PBEsol on HSE06 geometries run on wurtzite GaN [P6₃mc], complex of a S atom occupying a N lattice site and the Ga vacancy (S(N)–V(Ga)), charge +1, spin 3/2, about C3v symmetry, nucleus: Ga with 3 N at 1.92 to 1.93 Å and 1 S at 2.29 Å, 3.32 Å from the atom with the most spin, mean of 3 alike (remark: the ground state is unsure; the isotropic part lacks core polarization) finished: isotropic hyperfine parameter a(⁶⁹Ga) = -1.95 MHz, axial hyperfine coupling constant b of ⁶⁹Ga (with A∥ = a + 2b) = 1.28 MHz